A (11-21)-oriented surface of iron monoboride in P-6m2 was studied in RPBE, where its adsorption energy of O by RPBE equals -1.08 eV. Within RPBE, intermetallic TiPd12 in Im-3 (remark: +0.03 eV and +0.12 eV on other faces) is found to have an adsorption energy of O by RPBE of 0.64 eV. The (100) surface of Pt2ZnAl in P21 was studied in RPBE, where its adsorption energy of O by RPBE equals 0.58 eV, its adsorption energy of CO by RPBE equals -1.08 eV and its adsorption energy of O less that of CO by RPBE equals 1.66 eV. tungsten molybdenum nickel phosphide (WMoNi2P4) in Pmmn (slab: large) was studied in RPBE (remark: −0.69 eV on another face), where its adsorption energy of O by RPBE equals -0.33 eV. Within RPBE, the (001) surface of ε1-Cu3Ge in Pmmn is found to have an adsorption energy of O by RPBE of 1.09 eV. Within RPBE, the (110) surface of CsRh3O6 in P41 is found to have an adsorption energy of O by RPBE of 1.99 eV. A (001)-oriented surface of intermetallic NbCuAg in Cmme (slab: large) was studied in RPBE, where its adsorption energy of O by RPBE equals 2.23 eV. Within RPBE, a (010)-oriented surface of intermetallic LaCu3 in Cmcm (remark: relaxed again to a volume 9% larger than its try's) is found to have an adsorption energy of O by RPBE of -2.71 eV. Within RPBE, the (0001) surface of Ni3Pt13Cu2 in P31m (slab: large) is found to have an adsorption energy of O by RPBE of 1.70 eV, an adsorption energy of OH by RPBE of 1.07 eV and an adsorption energy of O less that of OH by RPBE of 0.62 eV. The (100) surface of PdSb2 in Pa-3 was studied in RPBE, where its adsorption energy of O by RPBE equals 1.17 eV, its adsorption energy of OOH by RPBE equals 3.88 eV and its adsorption energy of O less that of OOH by RPBE equals -2.71 eV. Within RPBE, a (01-12)-oriented surface of tantalum ruthenium tin germanide (Ta2Ru4SnGe) in P-3m1 is found to have an adsorption energy of O by RPBE of -0.97 eV. Within RPBE, the (001) surface of TaAgAu in P4/nmm (slab: large) is found to have an adsorption energy of O by RPBE of 2.00 eV. Within RPBE, a (001)-oriented surface of Cu6Bi12YO14Se6 in P4mm is found to have an adsorption energy of O by RPBE of 0.72 eV, an adsorption energy of CO by RPBE of -0.58 eV and an adsorption energy of O less that of CO by RPBE of 1.30 eV. Within RPBE, a (110)-oriented surface of L21 PbMnRh2 (slab: large) is found to have an adsorption energy of O by RPBE of 0.45 eV, an adsorption energy of CO by RPBE of -1.74 eV and an adsorption energy of O less that of CO by RPBE of 2.20 eV. A (112)-oriented surface of samarium rhodium germanide (SmRh2Ge2) in P4/nmm was studied in RPBE, where its adsorption energy of O by RPBE equals -0.30 eV, its adsorption energy of CO by RPBE equals -1.48 eV and its adsorption energy of O less that of CO by RPBE equals 1.18 eV. Within RPBE, a (0001)-oriented surface of intermetallic Li2PdPtIn in R3m is found to have an adsorption energy of O by RPBE of 0.03 eV, an adsorption energy of CO by RPBE of -1.26 eV and an adsorption energy of O less that of CO by RPBE of 1.29 eV. Within RPBE, the (0001) surface of FeCo2Pt6 in P-31m (slab: large) is found to have an adsorption energy of O by RPBE of 2.45 eV. A (113)-oriented surface of nickel aluminum silicide (Ni8Al2Si) in P4/mmm was studied in RPBE, where its adsorption energy of O by RPBE equals -0.11 eV. Within RPBE, a (100)-oriented surface of platinum tin telluride (PtSnTe) in Pca2_1 (slab: large) is found to have an adsorption energy of O by RPBE of 1.48 eV, an adsorption energy of CO by RPBE of -0.87 eV and an adsorption energy of O less that of CO by RPBE of 2.35 eV. A (100)-oriented surface of nickel selenide (Ni2Se3) in Pbcn (slab: large) was studied in RPBE, where its adsorption energy of O by RPBE equals 2.09 eV, its adsorption energy of OOH by RPBE equals 4.24 eV and its adsorption energy of O less that of OOH by RPBE equals -2.15 eV. A (11-20)-oriented surface of intermetallic MnNi3Sn2 in P-3m1 was studied in RPBE, where its adsorption energy of O by RPBE equals 0.39 eV, its adsorption energy of CO by RPBE equals -0.92 eV and its adsorption energy of O less that of CO by RPBE equals 1.31 eV. Within RPBE, a (001)-oriented surface of potassium silver palladium telluride (K2Ag2PdTe3) in P4/nmm (remark: relaxed again to a volume 12% larger than its try's) is found to have an adsorption energy of O by RPBE of 1.57 eV. A (001)-oriented surface of intermetallic W14Os3Ir15 in P1 was studied in RPBE, where its adsorption energy of O by RPBE equals -1.04 eV, its adsorption energy of N by RPBE equals -1.05 eV and its adsorption energy of N less that of O by RPBE equals -0.01 eV. A (011)-oriented surface of intermetallic TaSn2 in Fddd (slab: large) was studied in RPBE, where its adsorption energy of O by RPBE equals -1.43 eV.